First-principles data

SrNi₆P₂ (Cmmm)
functional: r2SCAN
density of states at the Fermi level: 0.65 per eV per atom

GdZrSb (I4/mmm)
functional: r2SCAN+rVV10
density of states at the Fermi level: 0.61 per eV per atom

K₂Sc₂NpSe₆ (C2/m)
functional: r2SCAN+rVV10
bulk modulus K: 35 GPa

ScAgAu₂Al₂ (P3̄m1)
functional: r2SCAN
shortest Au–Al bond length: 2.59 Å
shortest Ag–Al bond length: 2.86 Å
shortest Sc–Au bond length: 2.96 Å

Mg₃Rh (P6₃cm)
functional: r2SCAN
Rh 4d partial density of states at the Fermi level per eV per Rh atom: 0.36

CsPrTiS₄ (P2₁/m)
functional: r2SCAN+rVV10
V/N: 29.0 A^3/atom

KPdAs (C2/m)
functional: HSE06
calculated energy band gap: 0.00 eV

Cu₃RuO₆ (R3̄)
functional: r2SCAN+U
μ0M: 0.11 T
spin polarization at EF: -99 %